Calculated properties

amorphous Si38Ca35B27 oxynitride with 19% N was studied in r²SCAN+rVV10 (remark: a learned potential made the glass), where its longitudinal acoustic velocity equals 6.13 km s⁻¹ and its transverse speed of sound equals 3.21 km s⁻¹.